Calculated properties

Calculations on gaseous SiH2Cl (name: chlorosilyl radical) with binary-encounter-Bethe (BEB) theory on G0W0 levels//ωB97X-D3(BJ) (remark: not checked against measurements) yield a total electron-impact ionization cross section at 70 eV of 7.72 Å², a total electron-impact ionization cross section at 100 eV of 7.20 Å², a total electron-impact ionization cross section at 200 eV of 5.37 Å², a total electron-impact ionization cross section at 500 eV of 2.99 Å² and a total electron-impact ionization cross section at 1000 eV of 1.77 Å².
With HSE06, we obtain for interstitial H near the interfaces of the Si(001)/SiO2/ZrO2 stack (0.7 Å into the amorphous SiO2 from interface 1, the upper (001) face of Si against SiO2, bonded to 2 Si at charge +1, bonded to 1 Zr at charge -1, Fermi level at the VBM of Si, against H2 molecules) (remark: one site in one model; its rebonding leaves an atom further out short of a bond; not checked against measurements) a formation energy (charge 0) of 1.29 eV.
With r2SCAN, we obtain for an ordered substitutional alloy with Cd occupying 1/8 of the In sites in indium(III) phosphide (F-43m, no. 216) (In7CdP8 (F-43m), uncharged cell, pure shear stress on (111) along [11-2], other stresses zero) (remark: not checked against measurements; another distortion may set in much earlier; earlier instabilities weren't tested) an ideal shear strength (first peak of the true stress) of 4.40 GPa, an engineering shear strain at the peak stress of 42 % and a change in the ideal shear strength from the pure host's of -7.4 %.
Calculations on Si–N bond rupture upon H3PO4 attack on the silicon nitride model compound SiF3-NHSiH3 in aqueous media (2 additional explicit water molecules, 1 M etchant, associative pathway, not the lowest path found) with LC-ωPBE-D3(BJ)/SMD//B3LYP-D4 (remark: this method missed its lab check; ωB97M-V's Si-N barriers are far below those from measured etch rates) yield a Gibbs energy barrier at 25 °C (largest rise from the reactants or any minimum reached first) of 52.6 kJ/mol.
Calculations on Ti_Si-S_C in 4H-silicon carbide (4H polytype, charge 0, spin 1, on the quasi-cubic site of C and the quasi-cubic site of Si, about C3v symmetry, nucleus: Si with 4 C at 1.81 to 1.91 Å, 3.17 Å from the atom with the most spin, mean of 6 alike) with HSE06 (remark: the isotropic part lacks core polarization) yield an isotropic ²⁹Si hyperfine coupling a of -5.63 MHz and an axial ²⁹Si hyperfine coupling b (A∥ = a + 2b) of -0.43 MHz.
Calculations on Zr-N cleavage by F⁻(aq) in ZrF3-NH2 (oxidized Zr nitride surface, cluster model) (3 additional explicit waters, etchant concentration 1 mol/L, via initial coordination of the entering group to the metal) with ωB97M-V/C-PCM//B3LYP-D4 (remark: this method missed its lab check; the change with temperature is unreliable; the metal has fewer neighbors than in many solids, so may react far more easily than its film; the metal may hold too few waters; ωB97M-V's barriers on metals are below measured ones) yield a log10 of the Eyring rate per bond in s⁻¹ (80 °C, 1 mol/L of etchant) of 5.7.
With RPBE//r²SCAN+rVV10, we obtain for a neutral Te atom on As's site in GaAs (111)B (clean, 2x2 reconstruction) (surface cell area 1.66 nm²) (remark: r2SCAN+rVV10 missed its lab check) a segregation energy from the fifth atomic layer to an adatom's place (negative if favourable) of -0.23 eV, a segregation energy from the fifth atomic layer to the top atomic layer (a threefold site) (negative if favourable) of -0.51 eV and a segregation energy from the fifth atomic layer to the third atomic layer (negative if favourable) of -0.03 eV.
With PBEsol on r²SCAN geometries, we obtain for Ta migration by the vacancy mechanism in RuSi (Pm-3m) (on Ru's site, paired with a vacancy of Ru) (remark: not checked against measurements) a solute-vacancy binding energy (positive if they attract) of -0.05 eV.
With r²SCAN with half a core hole, we obtain for an O atom (neighbours In at 2.10 Å (which has 6 O), In at 2.15 Å (5 O), In at 2.29 Å (5 O), In at 2.42 Å (6 O)) in a-In-Zn-O (cation ratio In:Zn = 5:1) (non-defective cell, melt-quench realization 5, spectrum broadened by 1 eV, photon energies calibrated using the experimental ZnO peak) (remark: not checked against measurements; a learned potential made the glass) a peak cross-section of the O K-edge absorption (1st of 4 peaks) of 1.27 Mb, a peak cross-section of the O K-edge absorption (2nd of 4 peaks) of 0.77 Mb, a peak cross-section of the O K-edge absorption (3rd of 4 peaks) of 0.64 Mb and a peak cross-section of the O K-edge absorption (4th of 4 peaks) of 0.47 Mb.
With TASK, we obtain for interstitial carbon close to the interface of nitridated SiO2 on the polar faces of 4H-SiC (1.2 Å into the amorphous SiO2 from interface 1, the Si face, (0001), of 4H-SiC against nitrided SiO2, bonded to 1 C + 1 H at charge +2, bonded to 1 C + 1 H + 2 Si at charge -2) (remark: one site in one model; the defect moves or rebonds away from this site; the same calculation in HSE06 missed its lab check) an effective correlation energy U (charge 0) of 2.35 eV and an effective correlation energy U (charge -1) of -0.31 eV.
Calculations on the aqueous conversion of [Cu(NO3)3(H2O)2]⁻ (square pyramidal, doublet, ligand bound by 3 O) to [Cu(NO3)3(H2O)]⁻ (square pyramidal, doublet, ligand bound by 4 O) (balanced by liquid water; ligand, in any protonation state: nitrate) with PBE0-D3(BJ)/SMD//B3LYP-D4 with no outer waters (remark: not checked against measurements) yield a standard Gibbs energy change at 25 °C of -1.8 kJ/mol.
Calculations on Na_Zn-Ag_Zn in zinc(II) oxide (charge 0, spin 1, about Cs symmetry, nucleus: O with 3 Zn at 1.99 to 2.02 Å and 1 Ag at 2.10 Å, 2.1 Å from the atom with the most spin, mean of 2 alike) with r²SCAN on HSE06 geometries (remark: in a test radical the isotropic part was over 25% off the all-electron value) yield an isotropic ¹⁷O hyperfine coupling a of -25.8 MHz and an axial ¹⁷O hyperfine coupling b (A∥ = a + 2b) of -19.4 MHz.
With r²SCAN ΔSCF on r²SCAN+rVV10 geometries, we obtain for a C atom (in C8H20HfO4; bonded to 2 H, O and C; C-O 1.41 Å, C-C 1.52 Å; one of 3 alike) of reacted Hf(OEt)4 (split into C6H15HfO3 (on O) and C2H5O (on Si)) on a-SiO2 (4.1 OH/nm²) (areal coverage of 0.34 per square nanometer) (remark: not checked against measurements; one small patch, and a learned potential made the glass; the surface is metastable, as it has a lower form; other products may be lower) a core-level C 1s binding-energy shift (relative to C bonded to 2 H, O and C in gaseous Hf(OEt)4) of -0.49 eV and an initial-state part of the C 1s shift (relative to C bonded to 2 H, O and C in gaseous Hf(OEt)4) of 0.08 eV.
With r2SCAN, we obtain for La_Os at the (0001) I2 stacking fault in osmium (P63/mmc, no. 194) (remark: not checked against measurements) a segregation energy (on the site nearest the fault plane, negative if bound) of -1.663 eV.
Calculations on the aqueous-phase hydrolysis of the W-O linkage by water in the WO2(OH)-OWO2OH cluster representing WO3 (hydrolysis pathway, in pure water, 2 extra water molecules treated explicitly) with ωB97M-V/C-PCM//B3LYP-D4 (remark: this method missed its lab check; the change with temperature is unreliable; rough, as its top isn't a saddle; the metal has fewer neighbors than in many solids, so may react far more easily than its film; the metal may hold too few waters; ωB97M-V's barriers on metals are below measured ones; forms with a further bridge, which can be much lower, were left out) yield a log10 of the Eyring rate per bond in s⁻¹ (80 °C, in pure water) of 9.4 and a log10 of the Eyring rate per bond in s⁻¹ (160 °C, in pure water) of 10.0.
With r²SCAN+rVV10, we obtain for a Cl atom (bonded to 3 Cu of the surface) of the adsorbed product of the step TaCl5 → TaCl4* + Cl* on bare Cu(111) slab (areal coverage of 1.14 per square nanometer) (remark: the product may have lower forms) a shortest bond length Cl-Cu (to the surface) of 2.33 Å, a longest bond length Cl-Cu (to the surface) of 2.41 Å and a height above the adsorbate-free surface's top heavy atom of 1.9 Å.
Calculations on Si–O bond cleavage in Si(OSiH3)(OH)2-OSiH3 (a cluster model of SiO2) by H3PO4 in aqueous solution (4 additional explicit water molecules, 1 M etchant, associative mechanism) with ωB97M-V/C-PCM//B3LYP-D4 (remark: this method missed its lab check; in ωB97M-V/SMD it lies below a neighboring minimum, so is no barrier from that side) yield a Gibbs energy of the second transition state relative to the separated reactants (H transfer, 25 °C) of 72.9 kJ/mol and a Gibbs energy of the third transition state relative to the separated reactants (Si-O breaks, 25 °C) of 68.6 kJ/mol.
Calculations on an In atom (bonded to 6 O; to 5 O without the defect; 2.67 Å from the defect) at two interstitial H from a split H2 (charge 0; as one H on metal and a hydroxyl; the metals nearest to either H are In at 1.8 Å, Ga at 2.3 Å, In at 2.7 Å, In at 2.7 Å and In at 2.8 Å) in a-In-Ga-O (cation ratio In:Ga = 1:1) with LAK on r²SCAN geometries (remark: such values missed their lab check, which had only other elements; a learned potential made the glass) yield a quadrupole coupling C_Q of ¹¹⁵In of -275 MHz.
With HSE06 on r²SCAN geometries, we obtain for a Ga atom (bonded to 5 O; 2.14 Å from the defect) at an O vacancy (charge +2; the missing O was bonded to 3 Ga; nearest metals Ga at 1.8 Å, Ga at 2.1 Å, Ga at 2.4 Å, Ga at 2.8 Å and Ga at 3.3 Å) in non-crystalline Ga2O3 (remark: such values missed their lab check; a learned potential made the glass; the structure isn't a minimum in HSE06; includes a lasting rearrangement of the glass) a quadrupole coupling C_Q of ⁷¹Ga of 13.1 MHz.
Calculations on Cu_Ga-As_Ga in gallium(III) arsenide (lowest-energy configuration for each charge state) with HSE06 yield a relaxation volume (charge 0) of -1.8 Å³, a slope of the formation energy with tensile biaxial strain in the (001) plane (charge 0) of 9 meV/%, a slope of the formation energy with tensile strain under uniaxial stress along [110] (charge 0, minimum over orientations) of 4 meV/% and a slope of the formation energy with tensile strain under uniaxial stress along [110] (charge 0, maximum over orientations) of 5 meV/%.
With r2SCAN, we obtain for Co substituting for Sc at the Al3Sc(111)/Ti-terminated TiN(111) coincidence interface (solute replacing Sc, d = 1.3 Å from the interface plane, solute density 1/0.87 nm⁻², coincidence cell 1:4, twist 0°, ε(TiN) = -3.4%, -3.4%) (remark: not checked against measurements; an idealized interface, with no sites tried inside the TiN) a segregation energy from a substitutional site in bulk Al3Sc (negative if bound) of -1.14 eV.
With harmonic transition-state theory on r²SCAN+rVV10//rev-vdW-DF2, we obtain for the reaction MoHCp(CO)3* → MoCp(CO)3* + H* on Mo(110) precovered with 11.4 O per nm² (1.75 nm² surface supercell) (remark: the same calculation in rev-vdW-DF2 missed its lab check on clean surfaces' barriers; the layer has a lower arrangement that the search missed; may be too fast, as any rise to the separated fragments isn't counted) a log10 of the reaction probability per collision from the gas (300 °C, if the layer doesn't block it) of 0.0.
With optB88-vdW//rev-vdW-DF2, we obtain for the reaction Sc(acac)3* → Sc(CH3C(O)CHC(CH2)O)(acac)2* + H* on Al/Sc-terminated Al3Sc(111) precovered with 1.5 acac per nm² (2.03 nm² cell, acac: acetylacetonate) (remark: the same calculation in rev-vdW-DF2 missed its lab check on clean surfaces' barriers; the barrier may be too high, as the path starts above the reactants' lowest state; the layer rearranges into a higher form than its reference, and a lower one may exist) an activation barrier from the adsorbed reactant of 1.04 eV and an energy of the transition state relative to the gas-phase reactant of -1.71 eV.
With HISS, we obtain for N substituting for O near the interface of Al2SiO5 on GaN(0001) (in a-Al2SiO5, 0.8 Å from interface 1 with the Ga face (0001) of GaN, bonded to 2 Al and 1 Ga) (remark: one site in one model; not converged with the cell's size; the same calculation in HSE06 missed its lab check) a transition level above valence band of GaN (+2/0) of 1.57 eV.